DFT results

zinc-blende SiGe (F-43m), B on Ge's site next to a vacancy of Si, an ordered alloy, charge -1, spin 1, about C3v symmetry, nucleus: Ge with 3 Si at 2.42 Å, with the most spin, mean of 3 alike; PBEsol on HSE06 geometries (remark: the ground state is unsure; the isotropic part lacks core polarization); a_iso(⁷³Ge): -87.2 MHz; ⁷³Ge axial hyperfine parameter b (defined by A∥ = a + 2b): -4.93 MHz
diamond-cubic germanium, V_Ge-O_i pair, at the measured lattice, charge -1, spin 1/2, about Cs symmetry, nucleus: Ge with 3 Ge at 2.46 to 2.55 Å, with the most spin; HSE06 (remark: probably depends on the cell's size; sensitive to the k-mesh; the isotropic part lacks core polarization); a_iso(⁷³Ge): -234 MHz; ⁷³Ge axial hyperfine parameter b (defined by A∥ = a + 2b): -8.04 MHz
alpha-quartz germanium(IV) oxide (P3121, #152), point defect B_Ge, charge +1, spin 1, about C1 symmetry, nucleus: Ge with 4 O at 1.73 to 1.81 Å, 3.35 Å from the atom with the most spin; HSE06 (remark: a lower, rearranged state exists; the isotropic part lacks core polarization); a_iso(⁷³Ge): 5.24 MHz; ⁷³Ge axial hyperfine parameter b (defined by A∥ = a + 2b): -0.06 MHz